DFT results

compound & symmetry & system & method & remark & common logarithm of the equilibrium H-to-host atom ratio in solid solution at 100 °C & common logarithm of the equilibrium H-to-host atom ratio in solid solution at 400 °C & common logarithm of the equilibrium H-to-host atom ratio in solid solution at 800 °C \\
\hline
vanadium carbide & Fm-3m & $\mathrm{H_{i}}$ defect, in equilibrium with H$_{2}$ at 1 bar, compound phases excluded & DFT-r2SCAN & not checked against measurements; run without spin, though r2SCAN would give the crystal moments & -26.8 & -16.2 & -11.3 \\
Ni$_{2}$Al$_{3}$ & P-3m1 & $\mathrm{H_{i}}$ defect, in equilibrium with H$_{2}$ at 1 bar, compound phases excluded & PBEsol on rescaled r2SCAN geometries & not checked against measurements & -6.4 & -5.0 & -4.4 \\
platinum & Fm-3m & $\mathrm{H_{i}}$ defect, in equilibrium with H$_{2}$ at 1 bar, compound phases excluded & PBEsol on rescaled r2SCAN geometries & run without spin, though r2SCAN would give the crystal moments & -8.3 & -5.6 & -4.4 \\
palladium & Fm-3m & H at a vacancy trap site, exposed to H$_{2}$ gas at 1 bar, equilibrium vacancy population, compound formation suppressed & r2SCAN+rVV10 on rescaled r2SCAN geometries & not checked against measurements; run without spin, though r2SCAN would give the crystal moments & -15.5 & -9.7 & -7.0 \\
tantalum nitride & P-62m & $\mathrm{H_{i}}$ defect, in equilibrium with H$_{2}$ at 1 bar, compound phases excluded & PBEsol on rescaled r2SCAN geometries & not checked against measurements & -15.1 & -10.1 & -7.8 \\
RhAl & Pm-3m & interstitial H, under 1 bar of H2, if no compound forms & DFT-r2SCAN & not checked against measurements & -22.0 & -13.4 & -9.4 \\
vanadium disilicide & P6$_{2}$22 & $\mathrm{H_{i}}$ defect, in equilibrium with H$_{2}$ at 1 bar, compound phases excluded & DFT-r2SCAN & not checked against measurements & -16.8 & -11.0 & -8.3 \\
gold & Fm-3m & H at a vacancy trap site, exposed to H$_{2}$ gas at 1 bar, equilibrium vacancy population, compound formation suppressed & DFT-r2SCAN & not checked against measurements & -15.7 & -9.8 & -7.0 \\
IrAl & Pm-3m & $\mathrm{H_{i}}$ defect, in equilibrium with H$_{2}$ at 1 bar, compound phases excluded & RPBE on rescaled r2SCAN geometries & not checked against measurements; the real crystal is probably full of vacancies, unlike this ideal one & -25.3 & -15.5 & -10.9 \\
titanium trialuminide & I4/mmm & $\mathrm{H_{i}}$ defect, in equilibrium with H$_{2}$ at 1 bar, compound phases excluded & DFT-r2SCAN & not checked against measurements & -5.4 & -4.6 & -4.1 \\
scandium trialuminide & Pm-3m & $\mathrm{H_{i}}$ defect, in equilibrium with H$_{2}$ at 1 bar, compound phases excluded & r2SCAN+rVV10 on rescaled r2SCAN geometries & not checked against measurements & -11.9 & -7.8 & -5.9 \\
Ni2Si & Pnma & interstitial H, under 1 bar of H2, if no compound forms & r2SCAN+rVV10 on rescaled r2SCAN geometries & not checked against measurements & -16.0 & -10.5 & -7.8 \\